First-principles data

amorphous In-Ga-Zn oxide (In:Ga:Zn = 2:1:3), Zn atom (bonded to 4 O; 3.67 Å from the defect) at an O vacancy with one H 3.7 Å away (charge +1; as H on metal; the missing O was bonded to 3 In and 2 Zn; the metals nearest to the vacant site are Zn at 2.2 Å, In at 2.2 Å, In at 2.3 Å, In at 2.5 Å and Zn at 2.5 Å); r2SCAN (remark: such values missed their lab check; a learned potential made the glass); quadrupole coupling C_Q of ⁶⁷Zn: 25.9 MHz; field-gradient asymmetry η: 0.48
RuSi (Pm-3m), vacancy-assisted W migration, on Si's site, paired with a vacancy of Si; r2SCAN; Bader charge of W (at the transition state): 0.17 e; magnetic moment of W (at the transition state): 0 μB; relaxation volume (at the transition state): 9.5 Å³; shortest W-Si distance (at the transition state): 2.33 Å; shortest W-Ru distance (at the transition state): 2.41 Å
the reaction Cu(CF3C(O)CC(CF3)O)* → Cu* + CF3C(O)CC(CF3)O* on Al/Cu-terminated η2-CuAl(001) (axes b < c < a); RPBE//rev-vdW-DF2 (remark: an earlier saddle may be higher); activation barrier from the adsorbed reactant: 0.19 eV
GaP, Zr substituting for Ga, charge -1, spin 1, about Td symmetry, nucleus: Zr with 4 P at 2.51 to 2.52 Å, part of the defect and with the most spin; DD-PBE0 on HSE06 geometries (remark: hardly checked against measurements for such a metal; a mean over unlike nuclei or directions; much of the isotropic part may be the PAW potential's error; the isotropic part is numerically unsure by about 3 MHz; the orbital term is left out, and may be large; the isotropic part lacks core polarization); isotropic ⁹¹Zr hyperfine coupling a: 46.4 MHz